Simulation summary

Ti8ON4 [P-4m2] was studied in r2SCAN meta-GGA, where its theoretical band gap equals 0.00 eV.
Within r2SCAN meta-GGA, a (010) slab of Sr16Cu8O23 [P-1] (outermost layer O (out of SrO), subsurface Cu, Sr (out of SrO), O (out of SrO), O, Sr, O, Sr (out of SrO) and Cu, from the bulk band edges) is found to have an electron affinity of 3.26 eV.
The (100) surface of Ta5Sb4 [I4/m] (ending in Sb over Ta) was studied in r2SCAN meta-GGA, where its work function equals 4.75 eV.
Ni replacing Zn in HgZnSe2 [I-42d] was studied in r2SCAN+rVV10 with HSE06 band edges, where its unpaired electrons (charge +1) equals 3 and its unpaired electrons (charge 0) equals 2.
A (100) slab of fresnoite-type K2V3O8 (outermost layer K, subsurface O and VO) was studied in r2SCAN+U, where its surface energy equals 0.64 J/m².
Within r2SCAN+rVV10, a (1-11) slab of barium hexafluoroantimonate [P-1] (outermost layer F, subsurface F and F) is found to have a surface energy of 0.25 J/m².
Al replacing Sn in yavapaiite-type BaSn(PO4)2 was studied in HSE06 hybrid DFT (remark: further charges may be stable), where its transition level above valence band (+1/0) equals 0.71 eV, its transition level below conduction band (+1/0) equals 5.23 eV, its transition level above valence band (0/-1) equals 0.76 eV and its transition level below conduction band (0/-1) equals 5.19 eV.
Hf vacancy in HfZrO4 [Cmmm] (in the growth that favours it most) was studied in r2SCAN with HSE06 band edges, where its formation energy with Fermi level at valence band top (charge +1) equals 6.94 eV, its formation energy with Fermi level at valence band top (charge 0) equals 7.95 eV, its formation energy with Fermi level at valence band top (charge -1) equals 9.12 eV and its formation energy with Fermi level at valence band top (charge -4) equals 13.09 eV.
HfCoP [Pnma] was studied in r2SCAN meta-GGA, where its theoretical band gap with spin-orbit coupling equals 0.00 eV.
Within r2SCAN meta-GGA, a neutral Al vacancy in MnFe2Al3 [Pmmm] (site 2t at 0.5 0.5 0.17, Al-rich) is found to have a defect formation energy of 2.49 eV.
A neutral Bi vacancy in Sr2Bi2Ti2OF2 [I4/mmm] (bismuth chemical potential at its upper limit) was studied in r2SCAN meta-GGA, where its unrelaxed formation energy equals 2.54 eV and its change of net moment equals 0.1 μB.
Within r2SCAN meta-GGA, a (100) slab of PtIn2 [Fm-3m] (outermost layer a half layer of Pt, subsurface 2 In) is found to have a tensile surface stress averaged over directions of 0.3 N/m.
Within r2SCAN with HSE06 band edges, an Y vacancy in yttrium pentaphosphide [P21/m] (in the growth environment that most promotes this defect) (remark: further charges may be stable) is found to have a formation energy with Fermi level at valence band top (charge 0) of 3.59 eV, a formation energy with Fermi level at valence band top (charge -1) of 4.19 eV, a formation energy with Fermi level at valence band top (charge -2) of 4.73 eV and a formation energy with Fermi level at valence band top (charge -3) of 5.27 eV.
Within r2SCAN meta-GGA, a neutral Th vacancy in ThMoB4 [Cmmm] (thorium chemical potential at its upper limit) is found to have a unrelaxed formation energy of 5.07 eV and a change of net moment of -1.6 μB.
C replacing O in α-vanadia (crystallographic site 2a located at 0.25, 0.25, 0.01) was studied in r2SCAN+rVV10 with HSE06 band edges (remark: further charges may be stable), where its unpaired electrons (charge +4) equals 0.00 and its unpaired electrons (charge +3) equals 1.
A W vacancy in Sc2WO6 [P42/mnm] was studied in HSE06 hybrid DFT, where its transition level above valence band (-2/-4) equals 1.90 eV, its transition level below conduction band (-2/-4) equals 2.03 eV, its transition level above valence band (-4/-6) equals 2.90 eV and its transition level below conduction band (-4/-6) equals 1.03 eV.
The (100) surface of Ca4YIn5 [P4/mmm] (ending in 4 In (out of 5 In) over Ca4Y) was studied in r2SCAN meta-GGA, where its work function equals 4.04 eV.
A (100) slab of alpha-lanthanum(III) sulfide (outermost layer S, subsurface S and LaS) was studied in r2SCAN+rVV10, where its surface energy equals 0.66 J/m².
Within r2SCAN+rVV10, a neutral Hg vacancy in HgZnTe2 [I-42d] (Hg-rich) is found to have a defect formation energy of 1.43 eV.
Within r2SCAN meta-GGA, a (010) slab of ZnH2Se2O8 [P21/c] (outermost layer O (out of 3 O), subsurface Se, 2 O (out of 3 O), O and ZnH) is found to have a surface energy of 0.33 J/m².
A (110) slab of VWO4 [I41md] (outermost layer 2 O, subsurface VW, from the bulk band edges) was studied in HSE06 hybrid DFT, where its electron affinity equals 4.73 eV.
A (001) slab of NpPt [Cmcm] (outermost layer NpPt, subsurface NpPt) was studied in r2SCAN meta-GGA, where its outer atoms move out from slab middle (Pt) equals -0.17 Å and its outer atoms move out from slab middle (Np) equals -0.08 Å.
Within HSE06 hybrid DFT, F replacing Se in Hg4BeSe5 [I-4] (Wyckoff position 8g (0.08, 0.82, 0.79)) is found to have a transition level above valence band (+1/0) of 0.62 eV and a transition level below conduction band (+1/0) of 0.00 eV.
A Te-on-Hg antisite defect in HgCd7Te8 [F-43m] was studied in r2SCAN+rVV10 with HSE06 band edges (remark: further charges may be stable), where its zero phonon line (electron capture at charge +1) equals 0.88 eV, its relaxation energy (electron capture at charge +1) equals 0.34 eV, its mean phonon energy (electron capture at charge +1) equals 14 meV, its lower bound on the Huang Rhys factor (electron capture at charge +1) equals 24.4, its classical barrier to nonradiative capture (electron capture at charge +1) equals 0.22 eV and its emission peak if radiative (electron capture at charge +1) equals 0.54 eV.